Simulation summary

DFT-r2SCAN run on alpha-gallium mononitride, interstitial nitrogen next to an aluminum-for-gallium substitution, charge +3, C3v symmetry, local vibrational mode: the highest of 6, mainly a stretch of N-N finished: isotopic shift in harmonic frequency on replacing the defect's ¹⁴N with ¹⁵N = -36.8 cm-1, Δω_harm (¹⁴N → ¹⁵N, one N at 1.12 Å from the defect N) = -34.9 cm-1
DFT-r2SCAN run on zinc-blende gallium monoarsenide, lithium interstitial next to a silicon-for-arsenic substitution, charge 0, C3v symmetry, local vibrational mode: the 3rd highest of 4, shared by the defect's Si and Li, 2-fold degenerate finished: harmonic frequency shift on replacing the defect's ⁷Li with ⁶Li = 2.4 cm-1, ²⁸Si→³⁰Si isotope shift of the harmonic frequency for the defect's Si atom = -7.9 cm-1
DFT-r2SCAN run on α-quartz GeO2 (space group P3121), Hf on Ge's site next to Si on Ge's site, charge 0, C1 symmetry, local vibrational mode: the 2nd highest of 9, mainly a stretch of O-Si (remark: its lab check passed, but had no case like this; may lie within the host's longitudinal optical band) finished: ²⁸Si→³⁰Si isotope shift of the harmonic frequency for the defect's Si atom = -4.4 cm-1
DFT-r2SCAN run on polar orthorhombic hafnium(IV) oxide (space group Pca21, #29), silicon-for-hafnium substitution next to an aluminum-for-hafnium substitution, charge -1, C1 symmetry, local vibrational mode: the 2nd highest of 3, mainly a stretch of O-Si (remark: its lab check passed, but had no case like this) finished: ²⁸Si→³⁰Si isotope shift of the harmonic frequency for the defect's Si atom = -4.5 cm-1, Δω_harm (¹⁶O → ¹⁸O at an O site 1.66 Å from the defect Si) = -30.0 cm-1
DFT-r2SCAN run on cubic diindium trioxide, interstitial oxygen next to a silicon-for-indium substitution, charge +1, C1 symmetry, local vibrational mode: the 4th highest of 5 found about its light atoms (remark: its lab check passed, but had no case like this) finished: ²⁸Si→³⁰Si isotope shift of the harmonic frequency for the defect's Si atom = -4.1 cm-1, Δω_harm (¹⁶O → ¹⁸O at the defect O) = -3.8 cm-1, Δω_harm (¹⁶O → ¹⁸O at an O site 1.76 Å from the defect Si) = -11.7 cm-1
DFT-r2SCAN run on zinc-blende aluminium arsenide, oxygen-for-arsenic substitution next to a carbon-for-arsenic substitution, charge 0, Cs symmetry, local vibrational mode: the 3rd highest of 12 found about its light atoms, mainly a stretch of Al-C (remark: further local modes may be missing) finished: harmonic vibrational frequency shift on substituting ¹³C for the defect's ¹²C = -18.2 cm-1
DFT-r2SCAN run on α-tin(II) oxide (space group P4/nmm, #129), oxygen vacancy next to a nitrogen-for-oxygen substitution, charge -1, C1 but nearly C2 symmetry, local vibrational mode: the only one (remark: its lab check passed, but had no case like this; may lie within the host's longitudinal optical band) finished: isotopic shift in harmonic frequency on replacing the defect's ¹⁴N with ¹⁵N = -13.5 cm-1
DFT-r2SCAN run on zinc-blende InP (space group F-43m), Si on In's site next to a vacancy of In, charge -1, C1 symmetry, local vibrational mode: the 5th highest of 7, mostly of atoms other than the defect's Si, in a phonon gap (remark: its lab check passed, but had no case like this; a nearby empty level may soften the modes too much) finished: ²⁸Si→³⁰Si isotope shift of the harmonic frequency for the defect's Si atom = -0.6 cm-1
DFT-r2SCAN run on α-aluminum(III) oxide (space group R-3c, #167), silicon-for-aluminum substitution next to a calcium-for-aluminum substitution, charge -2, C1 symmetry, local vibrational mode: the only one, mainly a stretch of O-Si (remark: its lab check passed, but had no case like this) finished: ²⁸Si→³⁰Si isotope shift of the harmonic frequency for the defect's Si atom = -5.3 cm-1, Δω_harm (¹⁶O → ¹⁸O at an O site 1.66 Å from the defect Si) = -24.6 cm-1
DFT-r2SCAN run on 2H-MoS2 (space group P63/mmc), N on S's site, 2H polytype, at the measured lattice, charge -1, C3v symmetry, local vibrational mode: the highest of 3 finished: isotopic shift in harmonic frequency on replacing the defect's ¹⁴N with ¹⁵N = -17.1 cm-1
DFT-r2SCAN run on Cu2O (space group Pn-3m), N on O's site next to a vacancy of O, charge 0, Cs but nearly C2v symmetry, local vibrational mode: the 2nd highest of 3 (remark: its lab check passed, but had no case like this; a nearby empty level may soften the modes too much) finished: isotopic shift in harmonic frequency on replacing the defect's ¹⁴N with ¹⁵N = -17.7 cm-1
DFT-r2SCAN run on 2H-tungsten(IV) selenide (space group P63/mmc, #194), nitrogen-for-selenium substitution next to a nitrogen-for-selenium substitution, 2H polytype, at the measured lattice, charge 0, Cs symmetry, local vibrational mode: the highest of 8, shared by the defect's N and N finished: Δω_harm (¹⁴N → ¹⁵N at both defect N sites) = -20.0 cm-1